Computed values

Compound, Space group, System, Theory, Remark, Heat of solution with respect to the pure elemental solute [eV]
Mo2N (molybdenum nitride), I4_1/amd, dilute Hf dopant on a Mo site (HfMo), r2SCAN, with a chemical potential of 0.0 eV for the replaced atom, -1.91